Computed values

Formula; Space group; Functional; Result
LaAu4Al; Cmmm, No. 65; DFT (r2SCAN); "La 5d PDOS at EF (states/eV/La atom) 0.80; La 4f PDOS at EF (states/eV/La atom) 0.10; Au 5d PDOS at EF (states/eV/Au atom) 0.091; Al 3p PDOS at EF (states/eV/Al atom) 0.48"
MoMn3Ni12; P4/mmm, No. 123; DFT (r2SCAN); "Mo 4d PDOS at EF (states/eV/Mo atom) 0.95; Mn 3d PDOS at EF (states/eV/Mn atom) 0.16; Ni 3d PDOS at EF (states/eV/Ni atom) 0.48"
Sr2CuAg3Sn4; P-4m2, No. 115; DFT (r2SCAN); "Sr 4d PDOS at EF (states/eV/Sr atom) 0.36; Cu 3d PDOS at EF (states/eV/Cu atom) 0.15; Ag 4d PDOS at EF (states/eV/Ag atom) 0.071; Sn 5s PDOS at EF (states/eV/Sn atom) 0.062; Sn 5p PDOS at EF (states/eV/Sn atom) 0.55"
K3Ce2ThSe6; C2/m; r2SCAN+rVV10; "Ce 5d PDOS at EF (states/eV/Ce atom) 0.81; Ce 4f PDOS at EF (states/eV/Ce atom) 2.26; Th 6d PDOS at EF (states/eV/Th atom) 0.94; Th 5f PDOS at EF (states/eV/Th atom) 0.28; Se 4p PDOS at EF (states/eV/Se atom) 0.048"
W2MoB; Cmcm, No. 63; DFT (r2SCAN); "W 5d PDOS at EF (states/eV/W atom) 0.58; Mo 4d PDOS at EF (states/eV/Mo atom) 0.69; B 2p PDOS at EF (states/eV/B atom) 0.070"
Ni4Al3Si; P4/mmm, No. 123; DFT (r2SCAN); "Ni 3d PDOS at EF (states/eV/Ni atom) 0.36; Al 3p PDOS at EF (states/eV/Al atom) 0.22; Si 3p PDOS at EF (states/eV/Si atom) 0.19"
In2GaSnSe6; C2/c; r2SCAN+rVV10; Se 4p PDOS at EF (states/eV/Se atom) 0.19
Er5Au2Bi; I4/mcm, No. 140; DFT (r2SCAN); "Er 5d PDOS at EF (states/eV/Er atom) 0.93; Au 5d PDOS at EF (states/eV/Au atom) 0.075; Bi 6s PDOS at EF (states/eV/Bi atom) 0.014; Bi 6p PDOS at EF (states/eV/Bi atom) 0.18"
Y2ScPdGa3Ge2; Amm2, No. 38; DFT (r2SCAN); "Y 4d PDOS at EF (states/eV/Y atom) 0.58; Sc 3d PDOS at EF (states/eV/Sc atom) 0.71; Pd 4d PDOS at EF (states/eV/Pd atom) 0.28; Ga 4s PDOS at EF (states/eV/Ga atom) 0.078; Ga 4p PDOS at EF (states/eV/Ga atom) 0.25; Ge 4s PDOS at EF (states/eV/Ge atom) 0.044"
Zr2Ir3Si5; Ibam, No. 72; DFT (r2SCAN); "Zr 4d PDOS at EF (states/eV/Zr atom) 0.49; Ir 5d PDOS at EF (states/eV/Ir atom) 0.17; Si 3p PDOS at EF (states/eV/Si atom) 0.092"
ordered ZrIn0.8Ga0.2; P4/mmm, No. 123; DFT (r2SCAN); "Zr 4d PDOS at EF (states/eV/Zr atom) 0.85; In 5s PDOS at EF (states/eV/In atom) 0.026; In 5p PDOS at EF (states/eV/In atom) 0.16; Ga 4s PDOS at EF (states/eV/Ga atom) 0.035; Ga 4p PDOS at EF (states/eV/Ga atom) 0.20"
NbMnRuSi; F-43m, No. 216; DFT (r2SCAN); "Nb 4d PDOS at EF (states/eV/Nb atom) 0.084; Mn 3d PDOS at EF (states/eV/Mn atom) 0.082; Ru 4d PDOS at EF (states/eV/Ru atom) 0.040; Si 3p PDOS at EF (states/eV/Si atom) 0.004"
YScZn4; P6/mmm, No. 191; DFT (r2SCAN); "Y 4d PDOS at EF (states/eV/Y atom) 1.16; Sc 3d PDOS at EF (states/eV/Sc atom) 0.80; Zn 3d PDOS at EF (states/eV/Zn atom) 0.012"
Y3InP; Pnma; r2SCAN+rVV10; "Y 4d PDOS at EF (states/eV/Y atom) 0.78; In 5s PDOS at EF (states/eV/In atom) 0.009; In 5p PDOS at EF (states/eV/In atom) 0.25; P 3p PDOS at EF (states/eV/P atom) 0.050"
MnNi7Bi2As2; I4/mmm, No. 139; DFT (r2SCAN); "Mn 3d PDOS at EF (states/eV/Mn atom) 0.27; Ni 3d PDOS at EF (states/eV/Ni atom) 0.50; Bi 6s PDOS at EF (states/eV/Bi atom) 0.056; Bi 6p PDOS at EF (states/eV/Bi atom) 0.41; As 4s PDOS at EF (states/eV/As atom) 0.028; As 4p PDOS at EF (states/eV/As atom) 0.35"
Ba3Ir4Zn2; C2/m, No. 12; DFT (r2SCAN); "Ba 5d PDOS at EF (states/eV/Ba atom) 0.35; Ir 5d PDOS at EF (states/eV/Ir atom) 0.84; Zn 3d PDOS at EF (states/eV/Zn atom) 0.015"
Sc2ZrPtO; P4/mmm, No. 123; DFT (r2SCAN); "Sc 3d PDOS at EF (states/eV/Sc atom) 0.95; Zr 4d PDOS at EF (states/eV/Zr atom) 0.84; Pt 5d PDOS at EF (states/eV/Pt atom) 0.37; O 2p PDOS at EF (states/eV/O atom) 0.018"
MnAu4Zn7; P-1, No. 2; DFT (r2SCAN); "Mn 3d PDOS at EF (states/eV/Mn atom) 0.61; Au 5d PDOS at EF (states/eV/Au atom) 0.052; Zn 3d PDOS at EF (states/eV/Zn atom) 0.006"
Ba3IrCl2; C2/m, No. 12; r2SCAN+rVV10; "Ba 5d PDOS at EF (states/eV/Ba atom) 0.92; Ir 5d PDOS at EF (states/eV/Ir atom) 0.063; Cl 3p PDOS at EF (states/eV/Cl atom) 0.070"
ordered Hf0.5Ti0.5N; R-3m, No. 166; DFT (r2SCAN); "Hf 5d PDOS at EF (states/eV/Hf atom) 0.31; Ti 3d PDOS at EF (states/eV/Ti atom) 1.00; N 2p PDOS at EF (states/eV/N atom) 0.10"
Ba2Zn3GaAl4; P-4m2, No. 115; DFT (r2SCAN); "Ba 5d PDOS at EF (states/eV/Ba atom) 0.50; Zn 3d PDOS at EF (states/eV/Zn atom) 0.012; Ga 4s PDOS at EF (states/eV/Ga atom) 0.021; Ga 4p PDOS at EF (states/eV/Ga atom) 0.21; Al 3p PDOS at EF (states/eV/Al atom) 0.40"
Ni2PdSi2; C2/m, No. 12; DFT (r2SCAN); "Ni 3d PDOS at EF (states/eV/Ni atom) 0.30; Pd 4d PDOS at EF (states/eV/Pd atom) 0.17; Si 3p PDOS at EF (states/eV/Si atom) 0.22"
MnNi2Zn; Fm-3m, No. 225; DFT (r2SCAN); "Mn 3d PDOS at EF (states/eV/Mn atom) 0.17; Ni 3d PDOS at EF (states/eV/Ni atom) 0.21; Zn 3d PDOS at EF (states/eV/Zn atom) 0.007"
Sc4SbTe4; C2/m; r2SCAN+rVV10; "Sc 3d PDOS at EF (states/eV/Sc atom) 0.57; Sb 5s PDOS at EF (states/eV/Sb atom) 0.001; Sb 5p PDOS at EF (states/eV/Sb atom) 0.044; Te 5s PDOS at EF (states/eV/Te atom) 0.001; Te 5p PDOS at EF (states/eV/Te atom) 0.050"
Cu3HfTe4; P-43m, No. 215; r2SCAN+rVV10; "Cu 3d PDOS at EF (states/eV/Cu atom) 0.47; Hf 5d PDOS at EF (states/eV/Hf atom) 0.64; Te 5s PDOS at EF (states/eV/Te atom) 0.008; Te 5p PDOS at EF (states/eV/Te atom) 0.78"
La2Pd3Al9; C2/c, No. 15; DFT (r2SCAN); "La 5d PDOS at EF (states/eV/La atom) 1.00; La 4f PDOS at EF (states/eV/La atom) 0.083; Pd 4d PDOS at EF (states/eV/Pd atom) 0.25; Al 3p PDOS at EF (states/eV/Al atom) 0.20"
NaEuPd2Sn4; Amm2; DFT (r2SCAN); "Eu 5d PDOS at EF (states/eV/Eu atom) 0.46; Eu 4f PDOS at EF (states/eV/Eu atom) 0.62; Pd 4d PDOS at EF (states/eV/Pd atom) 0.19; Sn 5s PDOS at EF (states/eV/Sn atom) 0.083; Sn 5p PDOS at EF (states/eV/Sn atom) 0.36"
BaCuSnSb; Cmcm, No. 63; r2SCAN+rVV10; "Ba 5d PDOS at EF (states/eV/Ba atom) 0.29; Cu 3d PDOS at EF (states/eV/Cu atom) 0.12; Sn 5s PDOS at EF (states/eV/Sn atom) 0.074; Sn 5p PDOS at EF (states/eV/Sn atom) 0.46; Sb 5s PDOS at EF (states/eV/Sb atom) 0.044; Sb 5p PDOS at EF (states/eV/Sb atom) 0.39"
ScNbAl4; F-43m, No. 216; DFT (r2SCAN); "Sc 3d PDOS at EF (states/eV/Sc atom) 0.072; Nb 4d PDOS at EF (states/eV/Nb atom) 0.24; Al 3p PDOS at EF (states/eV/Al atom) 0.014"
Ca2Rh3Ir2B4; Fmmm, No. 69; DFT (r2SCAN); "Ca 3d PDOS at EF (states/eV/Ca atom) 0.18; Rh 4d PDOS at EF (states/eV/Rh atom) 0.27; Ir 5d PDOS at EF (states/eV/Ir atom) 0.44; B 2p PDOS at EF (states/eV/B atom) 0.37"
SrMgN; Cmcm, No. 63; r2SCAN+rVV10; "Sr 4d PDOS at EF (states/eV/Sr atom) 0.55; N 2p PDOS at EF (states/eV/N atom) 0.078"
Ti8GaGe2; C2/m, No. 12; DFT (r2SCAN); "Ti 3d PDOS at EF (states/eV/Ti atom) 0.65; Ga 4s PDOS at EF (states/eV/Ga atom) 0.005; Ga 4p PDOS at EF (states/eV/Ga atom) 0.089; Ge 4s PDOS at EF (states/eV/Ge atom) 0.009; Ge 4p PDOS at EF (states/eV/Ge atom) 0.10"